Q: What does r2SCAN on r2SCAN+rVV10 geometries give for a surface Ir atom (bonded to 9 Ir, and to 2 C of the adsorbate; 0.2 Å above the adsorbate-free surface's top heavy atom) beside intact adsorbed (1,3-cyclohexadiene)(methylcyclopentadienyl)iridium on clean Ir(111) surface (adsorbed at an areal density of 0.98/nm²) (remark: partly dissociated, with a bond stretched by over 18%)?
A: The Bader charge of Ir (ground state) is 0.06 e and the Bader charge of Ir (with the core hole, counting its charge) is -0.10 e.